{"formula": "NiAl (CsCl structure) Σ3 (112)[11̄0] STGB containing P substituted for Ni", "case": "1.24 solute atoms per nm²", "xc": "RPBE", "remark": "not checked against measurements", "segregation energy from the same sort of site in bulk NiAl (negative if bound) at the most stable site [eV]": -0.69}